Simulation summary

r2SCAN gives Al4NiY (No. 51) a spectral width of the hyperbolic regime of 0.00 eV and a mean interband ε″ (800–2500 nm) of 33.
r2SCAN gives Ag2Al3Y2 (No. 12) a spectral width of the hyperbolic regime of 0.00 eV and a mean interband ε″ (800–2500 nm) of 40.
r2SCAN gives La3PtAu2 (Immm) a spectral width of the hyperbolic regime of 0.00 eV and a mean interband ε″ (800–2500 nm) of 39.
r2SCAN+rVV10 predicts that Ba2SbSe3 (No. 71) has a spectral width of the hyperbolic regime of 1.02 eV and a mean interband ε″ (800–2500 nm) of 9.3.